Computed values

CoIn3 (P4_2/mnm), +0.75% equibiaxial strain in (001); PET-OMAD-S (machine-learned potential); strain energy per atom 0.822 meV per atom; average of the two in-plane principal stresses (tension taken as positive) 0.871 GPa
hexagonal-diamond germanium, +3% strain applied along the [11-20] axis; r2SCAN; strain energy per atom 8.815 meV per atom; uniaxial tensile stress (negative in compression) 3.864 GPa
GeSb2Se2Te2, two-dimensional (2D) nanosheet, biaxial strain ε_∥ = +3.6%; CHGNet 0.3.0 (machine-learned potential); strain energy per atom 6.900 meV per atom; average in-plane stress σ_2D (+ tensile, − compressive) 1.397 N/m
cobalt antimony sulfide (CoSbS) (P2_13), -1.6% equibiaxial strain in (001); MACE-MPA-0+D3(BJ) (machine-learned potential); strain energy per atom 8.357 meV per atom; average of the two in-plane principal stresses (tension taken as positive) -5.305 GPa
SnSi3Ge4 (P-43m), -2% equibiaxial strain in (001); GFN1-xTB (tight binding); strain energy per atom 6.507 meV per atom; average of the two in-plane principal stresses (tension taken as positive) -2.189 GPa
Ru4GeSi3 (R3), (11-20) in-plane biaxial strain of +4.5%, no out-of-plane cell relaxation; PET-OMat-S (machine-learned potential); strain energy per atom 66.86 meV per atom; average of the two in-plane principal stresses (tension taken as positive) 15.65 GPa
Ti2Ta2Ru5Al (Amm2), +2% uniaxial strain along [001]; MACE-MPA-0 (machine-learned potential); strain energy per atom 4.559 meV per atom; uniaxial tensile stress (negative in compression) 4.892 GPa
TaTiRu2Co2 (Imm2), (010) in-plane biaxial strain of -4.5%, no out-of-plane cell relaxation; SevenNet-l3i5 (machine-learned potential); strain energy per atom 94.60 meV per atom; average of the two in-plane principal stresses (tension taken as positive) -27.47 GPa
InGaN2 (P3m1), -1.5% equibiaxial strain in (0001); PET-OMAD-S (machine-learned potential); strain energy per atom 5.763 meV per atom; average of the two in-plane principal stresses (tension taken as positive) -4.623 GPa
TaVO5 (P2_1/m), shear strain of +3.6% between the [100] and [010] directions; PET-OMAD-S+D3(BJ) (machine-learned potential) (remark: doubtful: the cells may differ in a second way, such as a distortion that only some of them made, so their differences needn't come from the stated change); strain energy per atom 2.840 meV per atom; shear stress σ_s 2.275 GPa
HfZr3O8 (P-4m2), +1.5% biaxial strain in the (001) plane; PET-OMat-S (machine-learned potential); strain energy per atom 8.479 meV per atom; average of the two in-plane principal stresses (tension taken as positive) 7.675 GPa
WMoN2 (Pmc2_1), -3% equibiaxial strain in (100); SevenNet-l3i5 (machine-learned potential); strain energy per atom 32.80 meV per atom; average of the two in-plane principal stresses (tension taken as positive) -16.28 GPa